## [Pb(H3SiO4)(H2O)3]⁺(aq), distorted seesaw, singlet, ligand bound by 1 O, protonated at O ×3; ligand, in any protonation state: silicate
ωB97M-V/SMD//B3LYP-D4 with no outer waters results
Pb–O(ligand) Wiberg bond index: 0.49
lowest Wiberg index between lead and an aqua ligand: 0.20
max Wiberg BO for Pb–aqua bonds: 0.26